First-principles data

We ran HSE06 on P on the N site complexed with the Be interstitial in α-gallium nitride (charge +1, spin 1/2, about Cs symmetry, nucleus: Ga with 4 N at 1.93 to 1.94 Å, 4.57 Å from the atom with the most spin) (remark: this charge is never the stable one; the isotropic part lacks core polarization) and found that its principal value of A(⁶⁹Ga) closest to zero is 48.1 MHz, its ⁶⁹Ga A-tensor eigenvalue of intermediate magnitude is 48.4 MHz and its ⁶⁹Ga principal hyperfine coupling constant (largest in magnitude) is 55.5 MHz.
When Al on the Ga site complexed with Mg on the Ga site in monoclinic gallium oxide (charge 0, spin 1/2, on the Ga site with 6 O at a mean 2.00 Å and the Ga site with 6 O at a mean 2.00 Å, about C1 symmetry, nucleus: Ga with 4 O at 1.81 to 1.86 Å, 3.23 Å from the atom with the most spin) is calculated with HSE06 (remark: the isotropic part lacks core polarization), the principal value of A(⁶⁹Ga) closest to zero is -5.59 MHz, the ⁶⁹Ga A-tensor eigenvalue of intermediate magnitude is -6.99 MHz and the ⁶⁹Ga principal hyperfine coupling constant (largest in magnitude) is -7.45 MHz.
When interstitial Ir in zinc-blende GaAs in F-43m (charge +2, spin 1/2, about Cs symmetry, nucleus: Ga with 1 Ir at 2.43 Å, 3 As at 2.66 to 2.74 Å and 3 Ga at 2.67 to 2.70 Å, part of the defect, 2.43 Å from the atom with the most spin) is calculated with HSE06 (remark: the isotropic part lacks core polarization), the principal value of A(⁶⁹Ga) closest to zero is -47.8 MHz, the ⁶⁹Ga A-tensor eigenvalue of intermediate magnitude is -53.4 MHz and the ⁶⁹Ga principal hyperfine coupling constant (largest in magnitude) is -53.4 MHz.